crystal	space group	case	theory	remark	result
alpha-quartz silica	-	vacancy-S pair (VSi–SO), charge +2, atom: S with 3 O at 1.54 to 1.57 Å, part of the defect	r2SCAN	-	ground-state partial charge on sulfur from Bader analysis 2.57 e
clean Rh(111)	-	S atom (bonded to 2 C, and to Rh of the surface) of intact adsorbed thiophene, coverage 1.01 per nm²	r²SCAN on r²SCAN+rVV10 geometries	at best metastable, as a reacted form is lower	initial-state Bader charge of S (no core hole) 0.18 e; net Bader charge of the core-ionized sulfur atom, core-hole charge included -0.04 e; gain in QTAIM electron population of the adsorbate due to the core hole (exaggerates the charge transfer) 0.86
2H-molybdenum disulfide	#194	H in an interstitial position (H_i), 2H polytype, at the measured lattice, charge -1	r2SCAN	-	S Bader charge averaged over 2 atoms located 4.5 Å from the center of the defect -0.65 e; S Bader charge averaged over 2 atoms located 5.4 Å from the center of the defect -0.64 e